DFT results

According to r²SCAN+rVV10, a substitutional Te impurity at the I site in BiSeI [Pnma, No. 62] (1 of 8 replaced) has a total spin moment ms of the cell of 1 μB and a largest single-site spin moment (m_max) of 0.430 μB.
At the BLYP level, a (1 0 0) slab of PdNiGeSi [Pmn2_1, No. 31] (3.4 Å thick) (remark: doubtful: it includes the strain energy of another functional's geometry) shows a γ_surf of 0.83 J/m2.
According to PBE, a (1 0 1) slab of PtSi4 [P4/nbm, No. 125] (5.4 Å thick) has a γ_surf of 0.78 J/m2.
According to PBE, a (1 1 0) slab of ordered Hf0.5Ti0.5N [P4/mmm, No. 123] (6.6 Å thick) has a work function of 2.45 eV.